Computed values

Calculations on a Se-on-O substitution in wurtzite BeO (space group P6_3mc) with r²SCAN (remark: may be far off, from a poor partition) yield a Q_Bader(Se), q = -2 of -1.60 e.